| Formula | Space group | Theory | Remark | Result |
|---|---|---|---|---|
| Bi2 Cs2 Lu2 S1 | I4/mmm, no. 139 | r2SCAN meta-GGA | - | lattice constant a 5.179 Å; lattice constant c 19.84 Å; density 6.652 g/cm³; mean distance to the nearest neighbour 3.074 Å; shortest distance from S to its first shell of neighbours 2.590 Å; longest distance from S to its first shell of neighbours 2.590 Å |
| Mg2SnS4 | Cmc21 | DFT-LDA | doubtful | hole mass (harmonic mean over directions) 0.842 m_e |